Computed values

At the DFT-PBEsol level, CsVI3 in P63/mmc (remark: not the ground state) shows a ΔH_f of -1.1 eV per atom. According to PET-OMat-S (machine-learned potential), Pb2AlFe4V in No. 166 has a ΔH_f of 0.4 eV per atom. According to PET-MAD-S 1.6+D3(BJ) (machine-learned potential), LaHF2 in R3m (remark: doubtful: it relaxed to a cell whose proportions differ from the given one's by over 8%) has a ΔH_f of -3.1 eV per atom. At the MS1 level, Sc4S in R-3m shows a ΔH_f of -0.7 eV per atom. According to optB88-vdW, HfMgSiO5 in No. 9 (remark: doubtful: it includes the strain energy of another functional's geometry) has a ΔH_f of -3.3 eV per atom. According to rVV10, ScYLi2I8 in No. 12 has a ΔH_f of -1.6 eV per atom. At the hybrid DFT (HSE06) level, Be4Hg2S3Se3 in No. 156 shows a ΔH_f of -0.7 eV per atom. At the SevenNet-0 (machine-learned potential) level, CoRuZrSi2 in No. 119 shows a ΔH_f of -0.8 eV per atom.